Computed values

Q: What does DFT-r2SCAN give for the (11-20) face of B4 MgO (t_film = 5.0 Å)?
A: The specific surface energy is 1.57 J/m².
Measurements on MgO (Fm-3m) find a mean surface energy of 1 J/m² (298 K, in vacuum).

Task: estimate the LAK result for the (11-20) surface of NaNCO [R3m] (3.5 Å film).
Answer: electron affinity (EA) 1.47 eV